Calculations on an O atom (bonded to 1 Ga and 3 Zn; 2.74 Å from the defect) at an O vacancy holding one H (charge +1; as H on metal; the missing O was bonded to 2 In and 2 Zn; nearest metals Zn at 1.9 Å, In at 2.0 Å, In at 2.4 Å, Zn at 2.5 Å and Zn at 3.8 Å) in InGaZnO<sub>4</sub> in the amorphous phase with DFT (r2SCAN) (remark: not checked against measurements; a learned potential made the glass; without the cell's charged background, about 0.2 eV higher per unit of positive charge; with the core hole its sign may differ) yield an initial-state O 1s core-level shift (CLS) from the mean O binding energy in the defect-free film of 0.06 eV and a defect-induced initial-state shift in the O 1s binding energy of the same atom of 0.23 eV.